Computed values

V_O defect in the interface region of a-La2O3 on a-SiO2 (1.2 Å into the amorphous SiO2 from interface 1, total charge 0, reaction: Si-Si + a free H atom → Si• + H-Si, or a bridge of H) was studied in LC-ωPBE (remark: one path at one site in one model; not checked against measurements), where its energy of the initial state relative to the neutral site alone and a free H atom equals -0.02 eV, its energy of the transition state relative to the neutral site alone and a free H atom equals 0.06 eV and its energy of the final state relative to the neutral site alone and a free H atom equals -1.22 eV.